DFT results

K2TeI6 (P21/c) was studied in r2SCAN shifted to the HSE06 gap with spin–orbit coupling, where its refractive index n$_{b}$ at 589 nm equals 3.43, its RI at 589 nm (almost normal to the bc plane) equals 3.43 and its index of refraction at 589 nm for light polarized 5° from the c-axis equals 3.56.
C$_{12}$H$_{17}$N$_{3}$O$_{7}$ (P$\bar{1}$, no. 2) was studied in r2SCAN+rVV10 shifted to the HSE06 gap, where its principal refractive index at 589 nm (44° from a) equals 1.49, its index of refraction at 589 nm for light polarized 62° from the c-axis equals 1.85 and its index of refraction at 589 nm for light polarized 30° from the c-axis equals 2.18.